Simulation summary

breaking of the Ge-O bond in a cluster model of SiGe, GeH(SiH$_{3}$)$_{2}$-OH, on reaction with H$_{3}$PO$_{4}$ in the aqueous phase, 3 further explicit waters, etchant at 1 mol/L, associative path by ωB97M-V/C-PCM//B3LYP-D4 (remark: this method missed its lab check; no saddle was found, so a constrained structure stands in for it) → Gibbs energy of the Ge–O cleavage transition state (TS2) at 25 °C measured from the reactants at infinite separation 3.8 kJ mol⁻¹